Task: estimate the r²SCAN+rVV10 result for MgInBi in Pnma.
Answer: bulk modulus 37 GPa

Task: estimate the r2SCAN result for TaNi2Ru in I4/mmm.
Answer: local magnetic moment on Ta -0.10 μB, local magnetic moment on Ni 0.49 μB and local magnetic moment on Ru 0.43 μB

Task: estimate the HSE06 result for PbUTaS₆ in P3̄1c.
Answer: computed smallest valence-to-conduction band separation at the same k-point 1.00 eV

Task: estimate the r²SCAN+rVV10 result for Cs₂Cd₂Se₂S in C2/m.
Answer: n(S 3p) per atom summed over filled states 5.4 and occupied S 3p band center relative to the valence band maximum -1.06 eV

Task: estimate the r²SCAN+rVV10 result for C₁₃H₁₆N₂O₂S in P1̄.
Answer: bulk-to-shear modulus ratio 2.32, longitudinal elastic wave velocity (vl) 3.99 km s⁻¹, sound velocity vT (shear mode) 2.09 km s⁻¹, vm 2.34 km s⁻¹, ΘD 334 K and minimum phonon thermal conductivity 1.0 W/m·K

Task: estimate the r2SCAN result for HfTe in Pnma.
Answer: density of states at the Fermi level with spin-orbit coupling 0.33 per eV per atom

Q: What does r2SCAN give for TaFeCoSn in F4̄3m?
A: The imaginary dielectric function ε2 (interband only) at 0.5 eV is 8.7, the imaginary dielectric function ε2 (interband only) at 0.75 eV is 15, the imaginary dielectric function ε2 (interband only) at 1 eV is 13, the imaginary dielectric function ε2 (interband only) at 1.25 eV is 11, the imaginary dielectric function ε2 (interband only) at 1.5 eV is 10 and the imaginary dielectric function ε2 (interband only) at 2 eV is 32.

Q: What does r2SCAN give for Ti₂CuSi₂ in C2/m?
A: The mean atomic volume is 14.2 Å^3/atom.

Q: What does r2SCAN give for NiIn₆ in P4/mmm?
A: The real part of the relative permittivity at 633 nm is -25 and the imaginary relative permittivity (2nk) at 633 nm is 23.

Q: What does r²SCAN+rVV10 give for Ga₃AlSb₄ in P4̄3m?
A: The n(Sb 5p) per atom summed over filled states is 3.4 and the occupied Sb 5p band center relative to the valence band maximum is -2.91 eV.

Task: estimate the r2SCAN result for Zr₂Ti₄In₃N₃ in C2/c.
Answer: n(Zr 4d) per atom summed over filled states 2.8, band center ε_4d − EF of occupied Zr states -2.91 eV, n(Ti 3d) per atom summed over filled states 2.7, band center ε_3d − EF of occupied Ti states -2.47 eV, n(In 5s) per atom summed over filled states 1.1 and band center ε_5s − EF of occupied In states -6.04 eV

Q: What does r2SCAN give for NbPd6Pt2 in C2/m?
A: The real part of the relative permittivity at 633 nm is -7.1 and the imaginary relative permittivity (2nk) at 633 nm is 31.

Task: estimate the r²SCAN+rVV10 result for CsCaVS4 in P21/m.
Answer: energy above hull (E_hull) 0.0 meV per atom, cohesive energy of the solid 4.46 eV per atom and density 3.04 g/cm³

Q: What does r²SCAN+rVV10 shifted to the HSE06 gap give for Li₄Sm₃TbTe₈ in R3̄m?
A: The static index of refraction (electronic only) is 2.80, the high-frequency dielectric constant is 7.87, the refractive index at 589 nm is 3.27, the Δn (long-wavelength limit) is 0.130, the Δn at 589 nm is 0.266 and the direct absorption edge (α = 1 μm⁻¹) is 2.64 eV.

Task: estimate the r2SCAN result for Ir₂GeSi in Pmn2₁.
Answer: unscreened Drude plasma energy 4.74 eV, smallest principal value of unscreened ħω_p 2.99 eV, first (lowest) plasmon energy 21.57 eV, opaque-surface solar absorptance α_sol 53 %, daylight transmission at 10 nm thickness 36 % and width of the hyperbolic region 0.42 eV

Q: What does r²SCAN+rVV10 give for C18H26CuN4O4S2 in P-1?
A: The n(N 2p) per atom summed over filled states is 4.0, the occupied N 2p band center relative to the valence band maximum is -5.02 eV, the n(H 1s) per atom summed over filled states is 0.7, the occupied H 1s band center relative to the valence band maximum is -6.42 eV, the n(Cu 3d) per atom summed over filled states is 9.3 and the occupied Cu 3d band center relative to the valence band maximum is -2.08 eV.

Q: What does r2SCAN give for Y₃CBi in P4/mbm?
A: The Y-4d N(EF) per eV per Y atom is 0.87, the C-2p N(EF) per eV per C atom is 0.11, the Bi-6s N(EF) per eV per Bi atom is 0.031 and the Bi-6p N(EF) per eV per Bi atom is 0.060.

Q: What does HSE06 give for YSc₂Ir₉ in R3̄m?
A: The computed E_gap is 0.00 eV.

Task: estimate the r2SCAN result for KCuRuF6 in C2.
Answer: valence band edge splitting ΔEv between spin channels 0.53 eV and opposite-spin conduction band edge above the CBM 1.96 eV

Task: estimate the r²SCAN+U result for Ag₂MnF₆ in P3̄.
Answer: local magnetic moment on Mn 2.59 μB

Task: estimate the r²SCAN+rVV10 result for C₁₃H₁₇FO₂ in C2.
Answer: n(C 2p) per atom summed over filled states 2.9, occupied C 2p band center relative to the valence band maximum -4.35 eV, n(H 1s) per atom summed over filled states 0.7, occupied H 1s band center relative to the valence band maximum -5.24 eV, n(O 2p) per atom summed over filled states 4.6 and occupied O 2p band center relative to the valence band maximum -3.37 eV

Q: What does r²SCAN shifted to the HSE06 gap give for KBiHgF₆ in P3̄1c?
A: The direct absorption edge (α = 1 μm⁻¹) is 5.05 eV, the computed absorption onset relative to the band gap is 0.06 eV, the direct absorption edge (α = 10 μm⁻¹) is 5.06 eV, the optical absorption coefficient for vertical transitions at a wavelength of 589 nm is 0.00 per μm and the ideal solar cell efficiency for a 0.5 μm thick absorber with direct absorption only is 0.0 %.

Q: What does r²SCAN+rVV10 give for KBBr3 in P21/c?
A: The energy above hull (E_hull) is 20 meV per atom, the cohesive energy of the solid is 3.45 eV per atom and the density is 3.52 g/cm³.

Task: estimate the r²SCAN+rVV10 result for chromium(III) telluride in R3̄.
Answer: ΔEf -0.46 eV per atom

Task: estimate the r2SCAN result for AgZnScCl₆ in P3̄1c.
Answer: occupied Cl 3p band center relative to the valence band maximum -2.46 eV

Task: estimate the r²SCAN+U+rVV10 result for CsBiFeCl₆ in C2.
Answer: valence band edge splitting ΔEv between spin channels 0.85 eV and opposite-spin conduction band edge above the CBM 0.43 eV

Q: What does r2SCAN give for Hf₂ZrPd₄As₄ in Pm?
A: The n(Hf 5d) per atom summed over filled states is 3.0, the band center ε_5d − EF of occupied Hf states is -3.24 eV, the n(Zr 4d) per atom summed over filled states is 3.0, the band center ε_4d − EF of occupied Zr states is -3.01 eV, the n(Pd 4d) per atom summed over filled states is 9.2 and the band center ε_4d − EF of occupied Pd states is -3.75 eV.

Q: What does r2SCAN give for Gd₂MgGeO₆ in R3̄?
A: The magnetization M is 0.00 Bohr magnetons per atom.

Q: What does r2SCAN give for Sc₅TiAs₆ in C2/m?
A: The mean atomic volume is 19.9 Å^3/atom.

Task: estimate the r2SCAN result for Zr₂Pd₄Al₃ in C2/m.
Answer: lightness (L*) 72, CIELAB a* (+ red, − green) 3, CIE 1976 b* coordinate 0.00 and chroma (C*ab) 3

Task: estimate the r²SCAN shifted to the HSE06 gap result for Ba₃Yb₂O₅Te in P4/mmm.
Answer: static index of refraction (electronic only) 2.03, high-frequency dielectric constant 4.12, refractive index at 589 nm 2.10, Δn (long-wavelength limit) 0.026, Δn at 589 nm 0.035 and Abbe no. 15

Q: What does r²SCAN+rVV10 give for RbKVSe₂S in C2/m?
A: The n(Rb 4p) per atom summed over filled states is 6.0, the occupied Rb 4p band center relative to the valence band maximum is -11.10 eV, the n(K 3p) per atom summed over filled states is 6.0, the occupied K 3p band center relative to the valence band maximum is -13.91 eV, the n(V 3d) per atom summed over filled states is 3.8 and the occupied V 3d band center relative to the valence band maximum is -2.43 eV.